Ni3Mn3Sc5Mg (Imm2, orthorhombic) was studied in PBEsol+DMFT, where its largest long-lived d-shell local moment in the paramagnetic state equals 2.727 Bohr magnetons and its largest instantaneous d-shell moment m_inst equals 3.021 Bohr magnetons.